Computed values

CrSi2-type TaGe₂, (0001) facet, d_slab = 9.0 Å by DFT (PBE) (remark: doubtful: it includes the strain energy of another functional's geometry) → surface energy 1.7 J/m²
wurtzite MgO (space group P6₃mc), (112̄0) facet, d_slab = 9.9 Å by DFT (r2SCAN) (remark: doubtful: it includes the strain energy of another functional's geometry) → surface energy 1.6 J/m² [measured: MgO (Fm-3m): mean surface energy = 1 J/m² (298 K, in vacuum or inert gas)]
hexagonal Y-In compound Y₂In (space group P6₃/mmc), (101̄0) facet, d_slab = 18.5 Å by PET-OMat-S (machine-learned potential) → surface energy 1.0 J/m²
orthorhombic nickel indium antimonide Ni₂InSb (space group Pmn2₁), (100) facet, d_slab = 7.6 Å by DFT (PBE) → surface energy 1.0 J/m²
monoclinic Ni-Al compound Ni₃Al₄ (space group C2/m), (001) facet, d_slab = 13.7 Å by DFT (PBE) → surface energy 1.4 J/m²
CuPt-type GaInP₂, (112̄0) facet, d_slab = 4.0 Å by PET-OMat-S (machine-learned potential) → surface energy 0.5 J/m²
monoclinic Ti₂FeS₂Se₂ (space group C2/m), (110) facet, d_slab = 9.7 Å by DFT (PBE) (remark: doubtful: it includes the strain energy of another functional's geometry) → surface energy 0.7 J/m²
rock-salt SnSe, (001) facet, d_slab = 9.0 Å by BLYP (remark: doubtful: it includes the strain energy of another functional's geometry) → surface energy 0.1 J/m²
trigonal AlInAsSb (space group P3m1), (112̄0) facet, d_slab = 6.5 Å by MACE-MPA-0 (machine-learned potential) → surface energy 0.4 J/m²
orthorhombic hafnium niobium nitride Hf₂NbN₃ (space group Immm), (001) facet, d_slab = 9.5 Å by DFT (PBEsol) → surface energy 3.0 J/m²
monoclinic niobium arsenide NbAs₂ (space group C2/m), (100) facet, d_slab = 16.3 Å by DFT (PBEsol) → surface energy 1.7 J/m²
perovskite NaSbO3 (space group Pnma), (100) surface, 5.5 Å film by DFT (r2SCAN) → surface energy 1.3 J/m²
Ca2NH (space group P-3m1), (10-10) surface, 9.0 Å film by DFT (PBEsol) → surface energy 0.8 J/m²
trigonal cobalt nickel silicide CoNi₂Si₆ (space group P3̄m1), (101̄0) facet, d_slab = 13.2 Å by PET-OMat-S (machine-learned potential) → surface energy 1.5 J/m²
rhombohedral scandium aluminum nitride Sc₃AlN₄ (space group R3̄m), (112̄0) facet, d_slab = 4.6 Å by DFT (PBEsol) → surface energy 3.1 J/m²
B2 KCl (space group Pm3̄m), (110) facet, d_slab = 7.9 Å by DFT-LDA (remark: doubtful: it includes the strain energy of another functional's geometry) → surface energy 0.3 J/m² [measured: KCl (Fm-3m): surface energy = 0.11 J/m² (298 K)]
B31 NiSi, (001) facet, d_slab = 13.8 Å by DFT (r2SCAN) → surface energy 2.1 J/m²
WZ AlAs, (112̄0) facet, d_slab = 4.0 Å by DFT (PBE) → surface energy 0.6 J/m²
orthorhombic hafnium titanium silicide HfTiSi₂ (space group Pmc2₁), (110) facet, d_slab = 9.0 Å by DFT (PBEsol) (remark: doubtful: it includes the strain energy of another functional's geometry) → surface energy 2.3 J/m²
MgYGa (space group P-62m), (10-10) surface, 6.2 Å film by DFT (r2SCAN) (remark: doubtful: it includes the strain energy of another functional's geometry) → surface energy 1.5 J/m²
Al3NPAs (space group Imm2), (010) surface, 5.5 Å film by MACE-MPA-0 (machine-learned potential) → surface energy 0.8 J/m²
In2CN (space group R-3m), (11-20) surface, 10.0 Å film by PET-OMAD-S (machine-learned potential) → surface energy 1.3 J/m²
GaSb-I, (110) facet, d_slab = 8.6 Å by PBEsol+D3(BJ) (remark: doubtful: it includes the strain energy of another functional's geometry) → surface energy 0.8 J/m²
AuGa (space group Pnma), (001) surface, 12.9 Å film by DFT (PBE) → surface energy 0.8 J/m²
A-type Y2O3 (space group P-3m1), (0001) surface, 5.8 Å film by DFT (PBEsol) → surface energy 0.9 J/m² [measured: Y2O3 (cubic, Ia-3): mean surface energy = 1.66 J/m² (surface enthalpy)]
orthorhombic Pd-Au-Ag-In compound Pd₄Au₃Ag₂In₃ (space group Imm2), (010) facet, d_slab = 18.9 Å by MACE-MPA-0 (machine-learned potential) → surface energy 1.0 J/m²
Mo (space group Im-3m), (001) surface, 9.5 Å film by optB88-vdW (remark: doubtful: it includes the strain energy of another functional's geometry) → surface energy 3.3 J/m² [measured: Mo (Im-3m): mean surface energy = 1.96 J/m² (at melting point)]
cubic vanadium cobalt silicide VCoSi (space group F4̄3m), (110) facet, d_slab = 7.7 Å by DFT (PBE) → surface energy 2.7 J/m²
argutite (GeO₂), (100) facet, d_slab = 4.4 Å by MACE-MPA-0 (machine-learned potential) → surface energy 0.8 J/m²
alumotantite (TaAlO₄), (010) facet, d_slab = 11.3 Å by DFT (PBEsol) → surface energy 1.3 J/m²
trigonal Cd₂SSe (space group P3m1), (112̄0) facet, d_slab = 6.4 Å by PET-OMAD-S+D3(BJ) (machine-learned potential) → surface energy 0.6 J/m²
tetragonal CdBaSbF (space group P4/nmm), (100) facet, d_slab = 7.0 Å by PET-OMat-S+D3(BJ) (machine-learned potential) → surface energy 0.7 J/m²